With r2SCAN, we obtain for GdOs2CP [No. 63] a largest spin moment within a sphere of 6.97 μB.